Calculated properties

amorphous SiO2 with 4.1 OH per nm², carrying the product of O-H* + Mo(C6H6)2 → O-Mo(C6H6)(C6H6·H)*, H2 adsorbed, A = 1.45 nm², P = 10 Pa; transition-state theory on r2SCAN+rVV10 (remark: not checked against measurements; one patch of a glass that a learned potential made; the precursor's own reaction is doubtful; the slab has a lower form); log10 of the equilibrium fractional coverage by the intact molecule, ignoring reactions (250 °C) -8.0